Relaxed structures from a DFT study of these cases:
- a 2-atom Zn cluster on α-cristobalite SiO2(101) with 4.9 F per nm²
- a single Zn adatom on α-cristobalite SiO2(101) with 4.9 F per nm²
- a 3-atom Zn cluster on α-cristobalite SiO2(101) with 4.9 F per nm²
- a 4-atom Zn cluster on α-cristobalite SiO2(101) with 4.9 F per nm²
- a 5-atom Zn cluster on α-cristobalite SiO2(101) with 4.9 F per nm²
- a 6-atom Zn cluster on α-cristobalite SiO2(101) with 4.9 F per nm²

They can include metastable forms and reference structures, such as a clean host or a free molecule. Learned potentials proposed many of the starting structures, and made any amorphous part.

A slab (F8H8O56Si32Zn4), relaxed in r2SCAN+rVV10 with the first 40 atoms held:
108
Lattice="12.8567 0 0 -2.0524 12.6918 0 0 0 26.7" pbc="T T F"
H 7.08 2.814 2
H 3.353 5.987 2
H -0.375 9.16 2
H 8.755 12.333 2
H 1.73 0.184 2.474
H 10.859 3.357 2.474
H 7.132 6.53 2.474
H 3.405 9.703 2.474
O 5.86 1.102 3.332
O 2.133 4.275 3.332
O 11.262 7.448 3.332
O 7.535 10.621 3.332
Si 6.589 2.542 3.355
Si 2.862 5.715 3.355
Si -0.866 8.888 3.355
Si 8.264 12.061 3.355
Si 2.254 0.294 3.843
O 9.267 0.518 3.774
Si 11.383 3.467 3.843
O 5.539 3.691 3.774
Si 7.656 6.64 3.843
O 1.812 6.864 3.774
Si 3.929 9.813 3.843
O 10.941 10.037 3.774
O 0 2.816 3.898
O 9.129 5.989 3.898
O 5.402 9.162 3.898
O 1.675 12.335 3.898
Si 5.232 0.017 4.345
O 2.383 1.84 4.29
Si 1.505 3.19 4.345
O 11.512 5.013 4.29
Si 10.634 6.363 4.345
O 7.785 8.186 4.29
Si 6.907 9.536 4.345
O 4.058 11.359 4.29
O 7.806 2.578 4.414
O 4.078 5.75 4.414
O 0.351 8.923 4.414
O 9.48 12.096 4.414
Si 9.104 1.719 4.844
Si 5.376 4.892 4.845
Si 1.649 8.065 4.847
Si 10.78 11.238 4.846
O 10.407 2.674 4.865
O 6.68 5.846 4.865
O 2.954 9.018 4.865
O -0.774 12.194 4.865
O 5.265 0.659 5.828
O 1.536 3.82 5.832
O 10.667 6.993 5.833
O 6.936 10.166 5.832
O 8.902 1.126 6.329
O 5.174 4.298 6.33
O 1.449 7.48 6.336
O 10.589 10.649 6.335
Si 4.697 0.372 7.309
O 0.22 2.122 7.32
Si 0.973 3.552 7.319
O 9.352 5.29 7.308
Si 10.103 6.721 7.318
O 5.626 8.459 7.31
Si 6.37 9.893 7.317
O 1.902 11.627 7.272
O 3.65 1.527 7.726
O -0.064 4.72 7.715
O 9.061 7.885 7.721
O 5.328 11.055 7.721
Si 9.505 1.286 7.821
Si 5.777 4.454 7.822
Si 2.05 7.636 7.831
Si -1.673 10.809 7.832
O 10.973 0.624 7.903
O 7.248 3.795 7.9
O 3.518 6.972 7.909
O -0.203 10.153 7.925
O 9.652 2.841 8.231
O 5.92 6.009 8.236
O 2.198 9.191 8.244
O -1.532 12.365 8.243
Si 12.481 1.005 8.316
Si 8.758 4.174 8.305
Si 5.03 7.345 8.311
Si 1.315 10.532 8.301
O 5.901 0.401 8.382
O 2.185 3.582 8.385
O 11.308 6.752 8.392
O 7.579 9.93 8.384
O 8.509 0.52 8.825
Si 3.491 2.732 8.79
O 4.791 3.677 8.828
Si -0.234 5.911 8.794
O 1.062 6.86 8.836
Si 8.889 9.086 8.786
O 10.181 10.04 8.828
Si 5.164 12.257 8.787
F 1.409 11.159 9.741
F 12.524 1.574 9.781
F 8.808 4.746 9.769
F 5.09 7.916 9.774
F 3.291 2.144 10.228
F -0.435 5.288 10.218
F 8.675 8.488 10.22
F 4.976 11.667 10.225
Zn 11.466 8.138 11.744
Zn -0.967 10.663 12.166
Zn 0.992 8.965 12.322
Zn -0.863 8.965 14.118

A slab (F8H8O56Si32Zn4), relaxed in PBEsol with the first 40 atoms held:
108
Lattice="12.8567 0 0 -2.0524 12.6918 0 0 0 26.7" pbc="T T F"
H 7.08 2.814 2
H 3.353 5.987 2
H -0.375 9.16 2
H 8.755 12.333 2
H 1.73 0.184 2.474
H 10.859 3.357 2.474
H 7.132 6.53 2.474
H 3.405 9.703 2.474
O 5.86 1.102 3.332
O 2.133 4.275 3.332
O 11.262 7.448 3.332
O 7.535 10.621 3.332
Si 6.589 2.542 3.355
Si 2.862 5.715 3.355
Si -0.866 8.888 3.355
Si 8.264 12.061 3.355
Si 2.254 0.294 3.843
O 9.267 0.518 3.774
Si 11.383 3.467 3.843
O 5.539 3.691 3.774
Si 7.656 6.64 3.843
O 1.812 6.864 3.774
Si 3.929 9.813 3.843
O 10.941 10.037 3.774
O 0 2.816 3.898
O 9.129 5.989 3.898
O 5.402 9.162 3.898
O 1.675 12.335 3.898
Si 5.232 0.017 4.345
O 2.383 1.84 4.29
Si 1.505 3.19 4.345
O 11.512 5.013 4.29
Si 10.634 6.363 4.345
O 7.785 8.186 4.29
Si 6.907 9.536 4.345
O 4.058 11.359 4.29
O 7.806 2.578 4.414
O 4.078 5.75 4.414
O 0.351 8.923 4.414
O 9.48 12.096 4.414
Si 9.107 1.719 4.856
O 10.414 2.676 4.883
Si 5.379 4.891 4.858
O 6.687 5.848 4.882
Si 1.652 8.064 4.858
O 2.959 9.021 4.882
Si 10.781 11.237 4.859
O -0.768 12.194 4.882
O 5.261 0.638 5.847
O 1.536 3.814 5.846
O 10.663 6.985 5.846
O 6.932 10.159 5.846
O 8.905 1.13 6.351
O 5.178 4.304 6.355
O 1.45 7.474 6.354
O 10.577 10.651 6.355
Si 4.714 0.372 7.349
Si 0.986 3.543 7.345
Si 10.111 6.721 7.345
Si 6.384 9.89 7.348
O 0.243 2.102 7.352
O 9.363 5.281 7.357
O 5.637 8.452 7.358
O 1.912 11.627 7.364
Si 9.52 1.279 7.847
O 3.666 1.538 7.755
O -0.068 4.704 7.753
O 9.06 7.883 7.751
O 5.329 11.047 7.76
O 10.991 0.607 7.921
O 7.256 3.779 7.931
Si 5.786 4.458 7.855
O 3.53 6.946 7.928
Si 2.061 7.625 7.853
O -0.195 10.119 7.919
Si -1.665 10.795 7.853
O 9.674 2.834 8.283
O 5.949 6.011 8.286
O 2.22 9.179 8.286
O -1.505 12.349 8.288
O 5.928 0.424 8.418
Si 12.498 0.99 8.359
O 2.196 3.596 8.419
Si 8.764 4.165 8.358
O 11.326 6.77 8.414
Si 5.036 7.339 8.363
O 7.602 9.945 8.414
Si 1.309 10.509 8.362
Si 3.502 2.737 8.834
Si -0.228 5.907 8.828
Si 8.903 9.082 8.835
Si 5.177 12.252 8.835
O 8.543 0.497 8.865
O 4.8 3.694 8.88
O 1.078 6.853 8.879
O 10.216 10.018 8.878
F 12.535 1.565 9.831
F 8.809 4.732 9.836
F 5.064 7.899 9.839
F 1.334 11.064 9.84
F 3.289 2.147 10.278
F -0.446 5.316 10.272
F 8.688 8.475 10.271
F 4.972 11.666 10.282
Zn 8.475 12.094 11.552
Zn 6.985 2.679 11.689
Zn 9.52 1.908 11.917
Zn 8.702 4.134 13.152

A slab (F8H8O56Si32Zn4), relaxed in rev-vdW-DF2 with the first 40 atoms held:
108
Lattice="12.8567 0 0 -2.0524 12.6918 0 0 0 26.7" pbc="T T F"
H 7.08 2.814 2
H 3.353 5.987 2
H -0.375 9.16 2
H 8.755 12.333 2
H 1.73 0.184 2.474
H 10.859 3.357 2.474
H 7.132 6.53 2.474
H 3.405 9.703 2.474
O 5.86 1.102 3.332
O 2.133 4.275 3.332
O 11.262 7.448 3.332
O 7.535 10.621 3.332
Si 6.589 2.542 3.355
Si 2.862 5.715 3.355
Si -0.866 8.888 3.355
Si 8.264 12.061 3.355
Si 2.254 0.294 3.843
O 9.267 0.518 3.774
Si 11.383 3.467 3.843
O 5.539 3.691 3.774
Si 7.656 6.64 3.843
O 1.812 6.864 3.774
Si 3.929 9.813 3.843
O 10.941 10.037 3.774
O 0 2.816 3.898
O 9.129 5.989 3.898
O 5.402 9.162 3.898
O 1.675 12.335 3.898
Si 5.232 0.017 4.345
O 2.383 1.84 4.29
Si 1.505 3.19 4.345
O 11.512 5.013 4.29
Si 10.634 6.363 4.345
O 7.785 8.186 4.29
Si 6.907 9.536 4.345
O 4.058 11.359 4.29
O 7.806 2.578 4.414
O 4.078 5.75 4.414
O 0.351 8.923 4.414
O 9.48 12.096 4.414
Si 9.105 1.715 4.864
O 10.416 2.675 4.892
Si 5.377 4.888 4.864
O 6.688 5.847 4.892
Si 1.65 8.06 4.865
O 2.961 9.02 4.892
Si 10.779 11.233 4.866
O -0.766 12.193 4.892
O 5.262 0.65 5.846
O 1.536 3.826 5.844
O 10.671 7.005 5.842
O 6.936 10.167 5.847
O 8.894 1.113 6.357
O 5.16 4.284 6.355
O 1.437 7.456 6.356
O 10.563 10.632 6.357
Si 4.697 0.367 7.342
O 0.242 2.08 7.319
Si 0.969 3.536 7.337
O 9.359 5.259 7.29
Si 10.093 6.711 7.329
O 5.623 8.44 7.332
Si 6.37 9.885 7.344
O 1.909 11.608 7.333
O 3.632 1.523 7.749
O -0.102 4.685 7.748
O 9.025 7.86 7.741
O 5.311 11.045 7.755
O 10.987 0.58 7.924
Si 9.515 1.261 7.856
O 7.254 3.747 7.912
Si 5.782 4.432 7.853
O 3.524 6.914 7.926
Si 2.053 7.599 7.858
O -0.198 10.089 7.914
Si -1.672 10.768 7.858
Si 12.501 0.975 8.344
O 9.683 2.823 8.278
Si 8.767 4.155 8.319
O 5.955 5.991 8.276
Si 5.036 7.322 8.347
O 2.224 9.158 8.284
Si 1.311 10.492 8.345
O -1.505 12.326 8.291
O 5.905 0.421 8.425
O 2.174 3.593 8.424
O 11.293 6.751 8.423
O 7.578 9.928 8.429
Si 3.478 2.723 8.836
Si -0.255 5.886 8.833
Si 8.88 9.054 8.839
Si 5.157 12.246 8.841
O 8.526 0.494 8.882
O 4.791 3.668 8.881
O 1.058 6.831 8.879
O 10.202 9.987 8.88
F 12.548 1.576 9.811
F 8.813 4.773 9.781
F 5.071 7.899 9.823
F 1.338 11.073 9.82
F 3.26 2.121 10.28
F -0.469 5.285 10.279
F 8.669 8.433 10.276
F 4.946 11.646 10.287
Zn 6.829 2.702 11.777
Zn 8.543 11.976 11.769
Zn 9.656 2.135 12.089
Zn 8.641 4.638 13.139

A slab (F8H8O56Si32Zn4), relaxed in PBEsol with the first 40 atoms held:
108
Lattice="12.8567 0 0 -2.0524 12.6918 0 0 0 26.7" pbc="T T F"
H 7.08 2.814 2
H 3.353 5.987 2
H -0.375 9.16 2
H 8.755 12.333 2
H 1.73 0.184 2.474
H 10.859 3.357 2.474
H 7.132 6.53 2.474
H 3.405 9.703 2.474
O 5.86 1.102 3.332
O 2.133 4.275 3.332
O 11.262 7.448 3.332
O 7.535 10.621 3.332
Si 6.589 2.542 3.355
Si 2.862 5.715 3.355
Si -0.866 8.888 3.355
Si 8.264 12.061 3.355
Si 2.254 0.294 3.843
O 9.267 0.518 3.774
Si 11.383 3.467 3.843
O 5.539 3.691 3.774
Si 7.656 6.64 3.843
O 1.812 6.864 3.774
Si 3.929 9.813 3.843
O 10.941 10.037 3.774
O 0 2.816 3.898
O 9.129 5.989 3.898
O 5.402 9.162 3.898
O 1.675 12.335 3.898
Si 5.232 0.017 4.345
O 2.383 1.84 4.29
Si 1.505 3.19 4.345
O 11.512 5.013 4.29
Si 10.634 6.363 4.345
O 7.785 8.186 4.29
Si 6.907 9.536 4.345
O 4.058 11.359 4.29
O 7.806 2.578 4.414
O 4.078 5.75 4.414
O 0.351 8.923 4.414
O 9.48 12.096 4.414
Si 9.106 1.718 4.858
O 10.414 2.675 4.883
Si 5.379 4.891 4.859
O 6.686 5.849 4.882
Si 1.652 8.064 4.858
O 2.959 9.021 4.882
Si 10.781 11.237 4.858
O -0.768 12.194 4.883
O 5.263 0.64 5.846
O 1.535 3.812 5.847
O 10.665 6.987 5.845
O 6.937 10.16 5.846
O 8.901 1.129 6.354
O 5.18 4.306 6.357
O 1.446 7.477 6.355
O 10.576 10.649 6.354
Si 4.709 0.378 7.346
Si 0.983 3.549 7.347
Si 10.112 6.721 7.345
Si 6.384 9.894 7.345
O 0.23 2.115 7.363
O 9.362 5.285 7.354
O 5.632 8.458 7.355
O 1.904 11.634 7.361
O 3.662 1.545 7.746
O -0.064 4.718 7.749
O 9.064 7.887 7.749
O 5.337 11.061 7.751
O 10.98 0.604 7.928
Si 9.513 1.285 7.852
O 7.256 3.783 7.939
Si 5.787 4.461 7.859
O 3.526 6.953 7.93
Si 2.058 7.632 7.853
O -0.202 10.125 7.93
Si -1.67 10.804 7.853
O 9.674 2.839 8.281
O 5.944 6.015 8.289
O 2.217 9.187 8.283
O -1.511 12.358 8.285
O 5.921 0.429 8.419
Si 12.487 0.996 8.363
O 2.195 3.603 8.42
Si 8.766 4.171 8.363
O 11.323 6.775 8.419
Si 5.032 7.345 8.362
O 7.595 9.945 8.419
Si 1.305 10.516 8.362
Si 3.5 2.74 8.831
Si -0.227 5.915 8.83
Si 8.901 9.085 8.829
Si 5.174 12.26 8.83
O 8.53 0.519 8.881
O 4.803 3.69 8.882
O 1.074 6.868 8.882
O 10.203 10.037 8.881
F 12.514 1.55 9.842
F 8.812 4.732 9.839
F 5.064 7.917 9.835
F 1.335 11.073 9.84
F 3.284 2.136 10.27
F -0.437 5.321 10.274
F 8.691 8.491 10.273
F 4.964 11.668 10.274
Zn 6.027 3.419 12.591
Zn 4.148 5.215 12.581
Zn 6.65 5.954 12.571
Zn 5.604 4.874 14.697

A slab (F8H8O56Si32Zn4), relaxed in rev-vdW-DF2 with the first 40 atoms held:
108
Lattice="12.8567 0 0 -2.0524 12.6918 0 0 0 26.7" pbc="T T F"
H 7.08 2.814 2
H 3.353 5.987 2
H -0.375 9.16 2
H 8.755 12.333 2
H 1.73 0.184 2.474
H 10.859 3.357 2.474
H 7.132 6.53 2.474
H 3.405 9.703 2.474
O 5.86 1.102 3.332
O 2.133 4.275 3.332
O 11.262 7.448 3.332
O 7.535 10.621 3.332
Si 6.589 2.542 3.355
Si 2.862 5.715 3.355
Si -0.866 8.888 3.355
Si 8.264 12.061 3.355
Si 2.254 0.294 3.843
O 9.267 0.518 3.774
Si 11.383 3.467 3.843
O 5.539 3.691 3.774
Si 7.656 6.64 3.843
O 1.812 6.864 3.774
Si 3.929 9.813 3.843
O 10.941 10.037 3.774
O 0 2.816 3.898
O 9.129 5.989 3.898
O 5.402 9.162 3.898
O 1.675 12.335 3.898
Si 5.232 0.017 4.345
O 2.383 1.84 4.29
Si 1.505 3.19 4.345
O 11.512 5.013 4.29
Si 10.634 6.363 4.345
O 7.785 8.186 4.29
Si 6.907 9.536 4.345
O 4.058 11.359 4.29
O 7.806 2.578 4.414
O 4.078 5.75 4.414
O 0.351 8.923 4.414
O 9.48 12.096 4.414
Si 9.105 1.715 4.864
O 10.416 2.674 4.893
Si 5.378 4.889 4.865
O 6.689 5.848 4.892
Si 1.65 8.061 4.865
O 2.961 9.02 4.892
Si 10.779 11.234 4.864
O -0.766 12.193 4.892
O 5.265 0.65 5.845
O 1.533 3.825 5.845
O 10.666 7 5.845
O 6.938 10.173 5.845
O 8.89 1.11 6.356
O 5.169 4.288 6.359
O 1.435 7.458 6.357
O 10.566 10.631 6.356
Si 4.69 0.374 7.338
O 0.221 2.099 7.33
Si 0.961 3.547 7.339
O 9.354 5.27 7.321
Si 10.094 6.719 7.337
O 5.626 8.443 7.319
Si 6.364 9.892 7.337
O 1.898 11.617 7.33
O 3.626 1.534 7.732
O -0.1 4.707 7.742
O 9.03 7.877 7.743
O 5.303 11.052 7.744
O 10.98 0.572 7.922
Si 9.509 1.259 7.855
O 7.256 3.754 7.937
Si 5.784 4.437 7.862
O 3.524 6.92 7.92
Si 2.054 7.606 7.857
O -0.202 10.094 7.926
Si -1.672 10.78 7.857
Si 12.49 0.98 8.345
O 9.684 2.82 8.271
Si 8.772 4.154 8.343
O 5.951 5.998 8.285
Si 5.034 7.33 8.34
O 2.227 9.167 8.276
Si 1.311 10.499 8.345
O -1.5 12.341 8.277
O 5.895 0.426 8.426
O 2.167 3.599 8.425
O 11.297 6.771 8.427
O 7.569 9.941 8.426
Si 3.471 2.726 8.828
Si -0.253 5.902 8.835
Si 8.877 9.074 8.832
Si 5.149 12.249 8.835
O 8.516 0.499 8.884
O 4.787 3.666 8.879
O 1.06 6.846 8.885
O 10.19 10.019 8.883
F 12.524 1.56 9.82
F 8.834 4.74 9.815
F 5.067 7.936 9.806
F 1.346 11.079 9.82
F 3.252 2.101 10.263
F -0.465 5.294 10.278
F 8.666 8.468 10.277
F 4.935 11.642 10.278
Zn 6.128 3.315 12.301
Zn 4.116 5.176 12.269
Zn 6.736 5.992 12.326
Zn 5.605 4.812 14.521

A slab (F8H8O56Si32Zn5), relaxed in r2SCAN+rVV10 with the first 40 atoms held:
109
Lattice="12.8567 0 0 -2.0524 12.6918 0 0 0 26.7" pbc="T T F"
H 7.08 2.814 2
H 3.353 5.987 2
H -0.375 9.16 2
H 8.755 12.333 2
H 1.73 0.184 2.474
H 10.859 3.357 2.474
H 7.132 6.53 2.474
H 3.405 9.703 2.474
O 5.86 1.102 3.332
O 2.133 4.275 3.332
O 11.262 7.448 3.332
O 7.535 10.621 3.332
Si 6.589 2.542 3.355
Si 2.862 5.715 3.355
Si -0.866 8.888 3.355
Si 8.264 12.061 3.355
Si 2.254 0.294 3.843
O 9.267 0.518 3.774
Si 11.383 3.467 3.843
O 5.539 3.691 3.774
Si 7.656 6.64 3.843
O 1.812 6.864 3.774
Si 3.929 9.813 3.843
O 10.941 10.037 3.774
O 0 2.816 3.898
O 9.129 5.989 3.898
O 5.402 9.162 3.898
O 1.675 12.335 3.898
Si 5.232 0.017 4.345
O 2.383 1.84 4.29
Si 1.505 3.19 4.345
O 11.512 5.013 4.29
Si 10.634 6.363 4.345
O 7.785 8.186 4.29
Si 6.907 9.536 4.345
O 4.058 11.359 4.29
O 7.806 2.578 4.414
O 4.078 5.75 4.414
O 0.351 8.923 4.414
O 9.48 12.096 4.414
Si 9.103 1.719 4.845
Si 5.376 4.892 4.846
Si 1.649 8.066 4.844
Si 10.778 11.238 4.846
O 10.407 2.673 4.865
O 6.68 5.846 4.864
O 2.953 9.019 4.864
O -0.775 12.192 4.864
O 5.26 0.645 5.833
O 1.54 3.814 5.834
O 10.657 6.991 5.834
O 6.937 10.165 5.833
O 8.9 1.125 6.329
O 5.175 4.302 6.333
O 1.449 7.478 6.331
O 10.578 10.646 6.333
Si 4.697 0.369 7.32
O 0.222 2.106 7.307
Si 0.974 3.535 7.317
O 9.348 5.286 7.317
Si 10.095 6.718 7.32
O 5.641 8.452 7.314
Si 6.378 9.89 7.321
O 1.904 11.624 7.31
O 3.653 1.529 7.724
O -0.074 4.697 7.712
O 9.06 7.881 7.734
O 5.332 11.049 7.726
Si 9.502 1.279 7.822
Si 5.774 4.452 7.828
Si 2.057 7.631 7.822
Si -1.676 10.801 7.827
O 10.972 0.616 7.897
O 7.245 3.79 7.903
O 3.527 6.975 7.891
O -0.206 10.142 7.898
O 9.65 2.835 8.232
O 5.921 6.005 8.247
O 2.191 9.181 8.25
O -1.532 12.356 8.24
Si 12.48 0.995 8.308
Si 8.754 4.167 8.312
Si 5.035 7.344 8.316
Si 1.302 10.519 8.316
O 5.908 0.404 8.386
O 2.175 3.567 8.392
O 11.313 6.746 8.38
O 7.588 9.932 8.387
O 8.513 0.51 8.831
Si 3.489 2.726 8.799
O 4.787 3.673 8.83
Si -0.234 5.903 8.769
O 1.068 6.839 8.817
Si 8.893 9.085 8.8
O 10.19 10.033 8.834
Si 5.164 12.251 8.793
F 12.523 1.574 9.769
F 8.808 4.733 9.778
F 5.085 7.93 9.773
F 1.355 11.11 9.77
F 3.292 2.117 10.228
F -0.433 5.298 10.211
F 8.684 8.494 10.235
F 4.963 11.658 10.228
Zn 2.783 5.721 11.558
Zn -0.316 8.474 11.57
Zn 1.031 3.791 12.573
Zn 10.82 6.559 12.668
Zn 0.643 6.424 13.047

A slab (F8H8O56Si32Zn5), relaxed in r2SCAN+rVV10 with the first 40 atoms held:
109
Lattice="12.8567 0 0 -2.0524 12.6918 0 0 0 26.7" pbc="T T F"
H 7.08 2.814 2
H 3.353 5.987 2
H -0.375 9.16 2
H 8.755 12.333 2
H 1.73 0.184 2.474
H 10.859 3.357 2.474
H 7.132 6.53 2.474
H 3.405 9.703 2.474
O 5.86 1.102 3.332
O 2.133 4.275 3.332
O 11.262 7.448 3.332
O 7.535 10.621 3.332
Si 6.589 2.542 3.355
Si 2.862 5.715 3.355
Si -0.866 8.888 3.355
Si 8.264 12.061 3.355
Si 2.254 0.294 3.843
O 9.267 0.518 3.774
Si 11.383 3.467 3.843
O 5.539 3.691 3.774
Si 7.656 6.64 3.843
O 1.812 6.864 3.774
Si 3.929 9.813 3.843
O 10.941 10.037 3.774
O 0 2.816 3.898
O 9.129 5.989 3.898
O 5.402 9.162 3.898
O 1.675 12.335 3.898
Si 5.232 0.017 4.345
O 2.383 1.84 4.29
Si 1.505 3.19 4.345
O 11.512 5.013 4.29
Si 10.634 6.363 4.345
O 7.785 8.186 4.29
Si 6.907 9.536 4.345
O 4.058 11.359 4.29
O 7.806 2.578 4.414
O 4.078 5.75 4.414
O 0.351 8.923 4.414
O 9.48 12.096 4.414
Si 9.103 1.719 4.846
Si 5.376 4.891 4.846
Si 1.649 8.064 4.846
Si 10.779 11.239 4.844
O 10.408 2.673 4.866
O 6.68 5.846 4.866
O 2.953 9.019 4.866
O -0.774 12.193 4.865
O 5.267 0.65 5.832
O 1.536 3.82 5.833
O 10.66 6.989 5.835
O 6.934 10.161 5.836
O 8.901 1.125 6.332
O 5.172 4.296 6.33
O 1.443 7.474 6.332
O 10.581 10.647 6.329
Si 4.708 0.356 7.315
O 0.233 2.094 7.291
Si 0.973 3.533 7.318
O 9.365 5.266 7.31
Si 10.104 6.704 7.323
O 5.64 8.438 7.312
Si 6.379 9.876 7.324
O 1.924 11.605 7.282
O 3.651 1.501 7.732
O -0.074 4.684 7.737
O 9.05 7.852 7.738
O 5.332 11.03 7.739
Si 9.503 1.271 7.826
Si 5.777 4.438 7.824
Si 2.052 7.611 7.825
Si -1.672 10.789 7.822
O 10.976 0.613 7.895
O 7.248 3.779 7.892
O 3.524 6.954 7.886
O -0.197 10.14 7.893
O 9.65 2.823 8.248
O 5.919 5.989 8.249
O -1.533 12.343 8.248
Si 12.486 0.989 8.295
Si 8.756 4.158 8.309
Si 5.031 7.328 8.308
O 2.196 9.164 8.252
Si 1.317 10.507 8.292
O 5.912 0.389 8.387
O 2.183 3.555 8.386
O 11.317 6.739 8.385
O 7.59 9.909 8.389
O 8.515 0.496 8.83
Si 3.49 2.709 8.793
O 4.791 3.654 8.827
Si -0.235 5.891 8.801
O 1.073 6.826 8.829
Si 8.895 9.061 8.799
O 10.2 9.997 8.811
Si 5.168 12.236 8.801
F 1.377 11.119 9.744
F 12.546 1.588 9.752
F 8.792 4.736 9.77
F 5.065 7.904 9.769
F 3.284 2.118 10.23
F -0.44 5.295 10.235
F 8.698 8.472 10.238
F 4.959 11.653 10.239
Zn -0.575 9.085 11.464
Zn 8.974 11.937 11.524
Zn -1.218 11.671 11.902
Zn 12.457 1.112 12.924
Zn 1.061 10.743 12.932

A slab (F8H8O56Si32Zn5), relaxed in r2SCAN+rVV10 with the first 40 atoms held:
109
Lattice="12.8567 0 0 -2.0524 12.6918 0 0 0 26.7" pbc="T T F"
H 7.08 2.814 2
H 3.353 5.987 2
H -0.375 9.16 2
H 8.755 12.333 2
H 1.73 0.184 2.474
H 10.859 3.357 2.474
H 7.132 6.53 2.474
H 3.405 9.703 2.474
O 5.86 1.102 3.332
O 2.133 4.275 3.332
O 11.262 7.448 3.332
O 7.535 10.621 3.332
Si 6.589 2.542 3.355
Si 2.862 5.715 3.355
Si -0.866 8.888 3.355
Si 8.264 12.061 3.355
Si 2.254 0.294 3.843
O 9.267 0.518 3.774
Si 11.383 3.467 3.843
O 5.539 3.691 3.774
Si 7.656 6.64 3.843
O 1.812 6.864 3.774
Si 3.929 9.813 3.843
O 10.941 10.037 3.774
O 0 2.816 3.898
O 9.129 5.989 3.898
O 5.402 9.162 3.898
O 1.675 12.335 3.898
Si 5.232 0.017 4.345
O 2.383 1.84 4.29
Si 1.505 3.19 4.345
O 11.512 5.013 4.29
Si 10.634 6.363 4.345
O 7.785 8.186 4.29
Si 6.907 9.536 4.345
O 4.058 11.359 4.29
O 7.806 2.578 4.414
O 4.078 5.75 4.414
O 0.351 8.923 4.414
O 9.48 12.096 4.414
Si 9.104 1.718 4.846
Si 5.376 4.892 4.845
Si 1.649 8.065 4.845
Si 10.779 11.239 4.844
O 10.407 2.673 4.865
O 6.68 5.846 4.865
O 2.953 9.019 4.865
O -0.773 12.192 4.865
O 5.262 0.643 5.835
O 1.534 3.821 5.833
O 10.666 6.988 5.834
O 6.938 10.16 5.837
O 8.905 1.127 6.334
O 5.172 4.298 6.33
O 1.445 7.476 6.332
O 10.574 10.652 6.33
Si 4.703 0.355 7.319
O 0.237 2.082 7.278
Si 0.969 3.524 7.315
O 9.359 5.265 7.298
Si 10.102 6.7 7.317
O 5.632 8.441 7.306
Si 6.377 9.875 7.322
O 1.921 11.604 7.302
O 3.651 1.505 7.734
O -0.083 4.671 7.737
O 9.051 7.853 7.723
O 5.334 11.033 7.736
Si 9.506 1.275 7.829
Si 5.773 4.442 7.824
Si 2.047 7.611 7.827
Si -1.677 10.792 7.822
O 10.976 0.617 7.905
O 7.244 3.783 7.897
O 3.52 6.956 7.894
O -0.203 10.138 7.887
O 5.917 5.994 8.248
Si 12.489 0.993 8.303
O 9.645 2.827 8.251
Si 8.754 4.162 8.305
Si 5.028 7.332 8.307
O 2.186 9.162 8.261
Si 1.306 10.505 8.307
O -1.54 12.34 8.262
O 5.912 0.393 8.386
O 2.176 3.554 8.386
O 11.31 6.73 8.386
O 7.586 9.901 8.392
O 8.515 0.497 8.83
Si 3.486 2.712 8.795
O 4.783 3.662 8.825
Si -0.241 5.881 8.798
O 1.066 6.817 8.823
Si 8.894 9.053 8.793
O 10.201 9.99 8.814
Si 5.167 12.239 8.796
F 12.557 1.623 9.742
F 8.794 4.752 9.762
F 5.069 7.912 9.767
F 1.347 11.105 9.761
F 3.288 2.127 10.233
F -0.443 5.294 10.235
F 8.709 8.445 10.226
F 4.96 11.652 10.234
Zn -0.734 9.07 11.413
Zn 8.086 11.683 11.626
Zn 10.543 11.051 12.028
Zn 11.717 0.691 12.708
Zn 8.941 11.268 13.997
